Computed values

Task: estimate the PBEsol result for cubic U4PdPt3Au16 [P-43m, cubic] (remark: doubtful: the cell and its end members may not have kept one structure).
Answer: mixing enthalpy with respect to F-43m UPdAu4 and F-43m UPtAu4 -9.958 meV per atom